Simulation summary

clean Si(111)-2×2 with adatoms, band of the antisymmetric deformation of BH3 bonded to Si (2 modes per cell) at the reacting site after the step B2H6(g) → BH3* + BH3(g) (at an adatom and the nearest rest atom (bare Si and bare Si)), 1.5 nm² cell | r²SCAN+rVV10 (remark: not checked against measurements; this method's intensities are noisy on Si and Ge, and weak ones by twofold or more; the product may have lower forms) | IIR per cell (E ⊥ surface): 0.1 km/mol
α-cristobalite SiO2(101) with 4.9 single silanols per nm², band of the torsion of OH bonded to Hf (one mode per cell) at the reacting site before the step Hf-O-H* + ZrCl4 → Hf-O-ZrCl3* + HCl (earlier: HfCl4 binds at O-H and loses Cl as HCl, then H2O replaces the grafted group's Cl with OH, releasing HCl (three times)), 1.6 nm² cell | PBEsol (remark: not checked against measurements; less sure, as it couples to atoms that were held) | IIR per cell (E ⊥ surface): 11 km/mol